Calculated properties

We ran rev-vdW-DF2 on Ru(dmbd)(CO)3 adsorbed on Ru/Si-terminated CsCl-type RuSi(110) precovered with 1.2 dmbd per nm² (1.7 nm² cell, dmbd: 2,3-dimethylbutadiene) and found that its net adsorbate charge (Bader partitioning of the electron density) is -0.08 e, its work-function difference between the surface with and without the adsorbate is 0.54 eV and its top harmonic vibrational frequency of the adsorbed species is 3098 cm⁻¹.